First-principles data

## PdNiIn2 (space group Fm-3m)
DFT (PBEsol) results
ΔEf: -0.30 eV per atom

## SrH4O2BrCl (space group Cm)
DFT-LDA results
ΔEf: -1.69 eV per atom